An O atom (bonded to 3 Ga; 3.68 Å from the defect) at interstitial H (charge -1; as a hydroxyl; nearest metals Ga at 2.5 Å, Ga at 2.5 Å, Ga at 2.7 Å, Ga at 3.0 Å and Ga at 3.1 Å) in amorphous In-Ga oxide (In:Ga = 1:5) was studied in HSE06 on r2SCAN geometries (remark: such values missed their lab check; a learned potential made the glass; metals trap two of the electrons, and in HSE06 such forms are almost never as stable as charge +1; includes a lasting rearrangement of the glass), where its quadrupole coupling C_Q of ¹⁷O equals 4.40 MHz.
Within r2SCAN+rVV10, the reaction O-Zr(C5H5)(NMe2)2* + NH2 → O-Zr(C5H5)(NMe2)(NMeCH2)* + NH3 (hydrogen abstraction by a radical; following O-H* + ZrCp(NMe2)3 → O-Zr(C5H5)(NMe2)2* + HNMe2; the grafted Zr is bonded to one O of the surface) on α-cristobalite SiO2(101) with 4.9 single silanols per nm² (1.63 nm² cell) (remark: not checked against measurements; no other adsorption site was searched) is found to have an adsorption energy before reaction (negative if bound) of -0.21 eV.
Within HSE06, oxygen vacancy in amorphous indium–gallium–zinc oxide (In:Ga:Zn atomic ratio 3:2:1) (mean over 4 sites with 2 In + 1 Ga + 1 Zn around the O site) (remark: a learned potential made the glass; probably too shallow; leaves out levels buried in the valence band; some of its traps are shallow in r2SCAN, and may ionise in a larger cell) is found to have a filled Kohn-Sham defect level relative to the conduction band minimum (charge 0) of -1.15 eV.
A C atom (bonded to H, C and S, and to W of the surface; one of 2 alike) of intact adsorbed thiophene on bare W(110) surface (coverage 0.88 per nm²) was studied in RPBE ΔSCF on r2SCAN+rVV10 geometries (remark: its lab check passed, but had no case like this; at best metastable, as a reacted form is lower), where its core-level C 1s binding energy (from the Fermi level, calibrated to one measured line) equals 284.14 eV.
Within RPBE, a Cl$_{C}$ center in rock-salt titanium carbide (remark: not checked against measurements) is found to have an isotropic principal value of the elastic dipole (positive if it expands the crystal) of 16.5 eV.
Dichlorobis(cyclopentadienyl)hafnium adsorbed on a full inhibitor layer of (dimethylamino)trimethylsilane (bound by SiMe3(NMe2) + H* → SiC3H9* + C2H7N; 2.5 per nm²), less one molecule per cell, on amorphous HfO2 with 6.7 OH per nm² (1.19 nm² cell, gas at 10 Pa) was studied in transition-state theory on HSE06-D3(BJ)//r2SCAN+rVV10 (remark: not checked against measurements; one patch of a glass that a learned potential made; with estimated vibrations), where its log10 of the equilibrium fractional coverage by the intact molecule, ignoring reactions (250 °C) equals -1.8.
Within LAK + Landauer transport, the Σ33 (714)[11-2] symmetric tilt grain boundary in fcc Cu (remark: the same calculation in r2SCAN missed its lab check) is found to have a specific resistance of 0.133 fΩ m², a mean electron reflection probability of 13.3 % and a Landauer conductance per area of 1.001 ×10¹⁵ S/m².
Within rev-vdW-DF2, an ordered monolayer of the thiol C6H6S (R-SH → RS* + ½ H2, R = phenyl) on bare Ag(111) (3.47 molecules per nm², 1 per cell) (remark: this kind of calculation missed its lab check; without the metal adatoms that real thiolates bind) is found to have a monolayer thickness (from the uncoated surface's top atom to the molecules', not counting H) of 5.1 Å.
CH3CHCHC(CH3)O adsorbed on Al-terminated θ-CuAl2(001) was studied in r2SCAN+rVV10//rev-vdW-DF2 (remark: the same calculation in rev-vdW-DF2 missed its lab check on binding energies), where its harmonic free energy of adsorption at 10 Pa (200 °C) equals -1.20 eV, its harmonic free energy of adsorption at 10 Pa (300 °C) equals -0.89 eV and its harmonic free energy of adsorption at 10 Pa (400 °C) equals -0.60 eV.
Within ωB97M(2)//PBE0-D3(BJ), the gas-phase reaction GeMe3(NEt2) → GeMe3(NHEt) + C2H4 (remark: not checked against measurements) is found to have an activation enthalpy at 298 K (one step) of 259.5 kJ/mol.
A Si atom (bonded to 3 H and N, and to N of the surface) of intact adsorbed SiH3(NiPr2) on bare TiN (100) substrate (coverage 0.86 per nm²) was studied in r2SCAN on r2SCAN+rVV10 geometries, where its Bader charge of Si (ground state) equals 2.84 e, its Bader charge of Si (with the core hole, counting its charge) equals 2.11 e and its adsorbate's gain of Bader electrons with the core hole (which overstates the charge transfer) equals 0.72.
atomic Co adsorbed on Co/Si-terminated CoSi(100) precovered with 13.7 Si per nm² (1.17 nm² cell) was studied in rev-vdW-DF2, where its net Bader charge on the adsorbate equals -0.49 e, its work function change on adsorption equals 0.00 eV and its highest harmonic wavenumber of the adsorbate equals 247 cm-1.
An In atom (bonded to 6 O at 2.03 to 2.33 Å) in amorphous indium-gallium oxide (3:1 In:Ga) (defect-free, quenched sample 1) was studied in LAK on r2SCAN geometries (remark: such values missed their lab check, which had only other elements; a learned potential made the glass), where its quadrupole coupling C_Q of ¹¹⁵In equals 197 MHz.
gaseous Ti(NH2)2(NMe2)2 (name: diamidobis(dimethylamido)titanium) was studied in ωB97X-D3(BJ), where its shortest Ti-N distance (center to ligand) equals 1.875 Å, its longest Ti-N distance (center to ligand) equals 1.906 Å, its smallest N-Ti-N angle equals 107 degrees and its largest N-Ti-N angle equals 113 degrees.
the reaction TiBr4* + Al* → TiBr3* + AlBr* on Al-terminated γ-TiAl(110) was studied in optB88-vdW//rev-vdW-DF2 (remark: the same calculation in rev-vdW-DF2 missed its lab check), where its activation barrier from the separately adsorbed reactants equals 0.10 eV.
a wurtzite Al$_{0.67}$Sc$_{0.33}$N(0001) capacitor with short-circuited Cu(111) electrodes (8 cation planes thick, ordered alloy with zigzag chains of the rarer cation, fcc Cu strained to fit the film, abrupt single-domain model) was studied in PBEsol with a finer k-mesh on r2SCAN+rVV10 geometries (remark: the same calculation in HSE06 missed its lab check), where its electron barrier (interface that the polarization points away from) equals 1.32 eV, its electron barrier (interface that the polarization points toward) equals 1.08 eV, its hole barrier (interface that the polarization points away from) equals 1.43 eV and its hole barrier (interface that the polarization points toward) equals 1.67 eV.
the gas-phase dissociative ionization e⁻ + GaMe3(NH3) → GaMe3⁺ + NH3 + 2 e⁻ was studied in r2SCAN-D4//ωB97X-D3(BJ) (remark: not checked against measurements), where its thermochemical threshold energy at 0 K equals 9.04 eV.
Within ωB97M-V//ωB97X-D3(BJ), the gas-phase dissociation AuCl(CO)⁺ → AuCl⁺ + CO (remark: not checked against measurements) is found to have a dissociation energy at 0 K of 2.11 eV.
Si at the Σ9 (114)[1-10] symmetric tilt grain boundary in fcc Rh (substituting for Rh 1.1 Å from the boundary plane, one solute atom per 1.23 nm²) was studied in r2SCAN (remark: this method missed its lab check), where its segregation energy from a substitutional site in bulk Rh (negative if bound) equals -0.27 eV.
Within r2SCAN-D4/SMD//B3LYP-D4, the aqueous reaction H3PO4 + [B(OH)3(OSiH3)]⁻ → [P(O)(OH)2(OB(OH)3)]⁻ + SiH3(OH) (undissociated molecules at 1 mol/L in pure water, no explicit solvent) (remark: checked against only a few measurements) is found to have a Gibbs energy of reaction at 25 °C of -44.1 kJ/mol.
an O vacancy in a stack of monoclinic HfO$_{2}$(010) sandwiched between Pt(111) electrodes (2.1 Å from the electrode's outer plane at interface 2, at a site bonded to 3 Hf + 1 Pt, 9.4×10¹³ per cm²) was studied in r2SCAN (remark: one site in one model; only its sign was checked against measurements), where its shift of the electron barrier (positive if the effective work function rises) equals -0.33 eV.
a metal-ferroelectric-metal stack of (001)-oriented P4mm PbTiO$_{3}$ and Pt(001) electrodes at zero bias (17 cation planes thick, ending in PbO, at -3% biaxial strain, fcc Pt strained to fit the film, abrupt single-domain model, planes counted from the interface that the polarization points away from) was studied in r2SCAN+rVV10 (remark: not checked against measurements), where its mean cation Bader charge in cation plane 1 equals 1.47 e, its mean cation Bader charge in cation plane 2 equals 2.26 e, its mean cation Bader charge in cation plane 3 equals 1.43 e, its mean cation Bader charge in cation plane 4 equals 2.27 e, its mean cation Bader charge in cation plane 5 equals 1.43 e and its mean cation Bader charge in cation plane 6 equals 2.26 e.
gaseous Ge(SH)2⁺ (doublet, cation of: bis(sulfanyl)germanium) was studied in ωB97X-D3(BJ), where its zero-point energy equals 0.521 eV, its lowest harmonic wavenumber equals 102 cm-1 and its highest harmonic wavenumber equals 2713 cm-1.
Within DD-PBE0, H_i defect in amorphous Ga-Zn oxide, cation ratio Ga:Zn = 1:5 (150-atom sample no. 5, Fermi level at the conduction band minimum, against ½H2) (remark: a learned potential made the glass; not checked against measurements; includes a lasting rearrangement of the glass) is found to have a formation energy at the most stable site (charge -1, as a hydroxyl beside two trapped electrons) of -0.38 eV.